DFT results

At the one-shot HSE06 on r2SCAN+rVV10 orbitals and geometries level, an m-ZrO2 (-111) slab in vacuum (P21/c, 6 cation layers) (no adsorbates, 1 Sn_Zr per 44 Å² supercell, dopants in the mid-film layers) (remark: not checked against measurements) shows a solution energy (taking up rutile SnO2 and giving off monoclinic ZrO2) of 0.620 eV per Sn.

At the ωB97M-V/SMD//B3LYP-D4 with 12 explicit outer waters level, the aqueous equilibrium [Au(C2H7NO)(H2O)3]³⁺ + C2H7NO ⇌ [Au(C2H7NO)2(H2O)]³⁺ + 2 H2O (ligand, in any protonation state: ethanolamine) (remark: this method missed its lab check; the method's mean absolute error on like measurements is 2.5 log units) shows a decadic logarithm of the complexation constant at 25 °C of 11.4 and a ΔrG⦵(25 °C) of -65.2 kJ/mol.